compound	space group	case	experiment	method	remark	result
Pt5Ag6	-	(100) film, about 9 Å thick ({211} on the underlying cubic axes), with Ni for the outermost Pt	-	vdW-DF-cx	-	density of states within about 0.2 eV of the Fermi level 1.038 states/eV per atom; spin polarisation near the Fermi level -52.09 %; largest spin moment on one atom 0.596 μB
MgLaZn2In	I-4m2	neutral lanthanum on the indium site (La(In)), 25-atom supercell	-	DFT-HSE06	-	density of states within about 0.4 eV of the Fermi level 0.409 states/eV per atom
TaVSi2As2	P4mm	neutral tantalum on the arsenic site (Ta(As)) (next to 4 As, 4 Ta and 1 V), 24-atom supercell	-	PBEsol+DMFT	-	largest lasting moment of a d shell in the paramagnet 0.195 μB; largest instantaneous moment of a d shell 1.850 μB
Cs4TeSe5	Cm	-	-	DFT-PBEsol	-	formation energy -0.85 eV/atom
CaPt2Ga2	I4/mmm	-	-	DFT-r2SCAN	-	density of states within about 0.2 eV of the Fermi level 0.414 states/eV per atom
SnSi5	P3m1	-	-	BEEF-vdW	-	density of states within about 0.4 eV of the Fermi level 0.102 states/eV per atom
kotulskite (PdTe)	P63/mmc	-	a = 4.152, c = 5.672 Å (NiAs type, 298 K)	DFT-r2SCAN	-	lattice constant a 4.181 Å; lattice constant c 5.741 Å
PdGa5	I4/mcm	palladium-site nickel (Ni(Pd)), 1/4 substitution	-	AM05	doubtful	density of states within about 0.4 eV of the Fermi level 0.251 states/eV per atom
Ni3Al2	Fdd2	(100) surface plane, 6.3 Å thin film	-	DFT-HSE06	-	theoretical band gap 0.00 eV
AuZn5	P21/m	-	-	vdW-DF3-opt2	-	density of states within about 0.4 eV of the Fermi level 0.263 states/eV per atom
PbSn3Te2Se2	Cmmm	-	-	SG4	-	formation energy -0.36 eV/atom
double perovskite Ba2CaWO6	Fm-3m	-	-	r2SCAN+rVV10	-	formation energy -3.14 eV/atom
MgYAl	P63/mmc	(10-10) surface plane, 13.1 Å thin film	-	SOGGA	-	density of states within about 0.2 eV of the Fermi level 0.810 states/eV per atom
Sr2Ca2Bi2S	I4/mmm	(100) surface plane, 10.3 Å thin film	-	HSE12	-	theoretical smallest direct gap 1.222 eV
TiRuP	P-62m	(10-10) surface plane, 10.7 Å thin film	-	DFT-PBEsol	-	surface energy 2.65 J/m2
Cs2Sr2AsSb	P4mm	neutral missing cesium atom (V(Cs)) (9-fold site), 24-atom supercell	-	DFT-r2SCAN	-	largest shift of a host atom 0.212 Å
Sr2Ni4SnSb3	P-4m2	neutral missing antimony atom (V(Sb)) (4-fold site), 30-atom supercell	-	DFT-HSE06	-	density of states within about 0.4 eV of the Fermi level 0.461 states/eV per atom
Cs4AsP5	Cm	-	-	DFT-r2SCAN	doubtful: the cell and its end members may not have kept one structure	energy of mixing from Cs2As3 and Cs2P3 in the Fmmm structure 10.07 meV/atom
RbLiBr2	Immm	neutral Li vacancy, 40-atom cell, from the pure elements	-	DFT-HSE06	doubtful: it includes the strain energy of another functional's geometry	formation energy 4.38 eV
SrNiGe2	R-3m	-	-	DFT (LDA)	doubtful: it includes the strain energy of another functional's geometry	formation energy -0.57 eV/atom
LiRuO3	R-3c	-	-	MACE-MPA-0 (machine-learned potential)	-	volume 10.1 Å³/atom
Ba2Cu2O3	C2/m	(100) surface, 6.5 Å film	-	DFT-HSE06	-	mean distance to the nearest neighbour 1.975 Å; distance between the film's outermost nuclei 4.032 Å; shortest distance between two atoms 1.772 Å
SrCa2Zn5Ga4	C2	-	-	PET-OMat-S (machine-learned potential)	-	bulk modulus 47 GPa
In7GaSe8	-	neutral selenium on the indium site (Se(In)) (site 1 of 3) in a sheet, 32-atom supercell, referenced to the pure elements	-	DFT-PBEsol	-	formation energy 2.20 eV